Simulation summary

[LAK on r2SCAN geometries] amorphous InGaZnO4 (a-InGaZnO4), Ga atom (bonded to 4 O; 2.85 Å from the defect) at interstitial H (charge -1; as H on metal; nearest metals Ga at 1.6 Å, Zn at 1.8 Å, Ga at 2.9 Å, In at 3.0 Å and Ga at 3.2 Å) (remark: such values missed their lab check; a learned potential made the glass; usually not the lowest form at this charge): ⁷¹Ga quadrupolar coupling constant C_Q = -14.0 MHz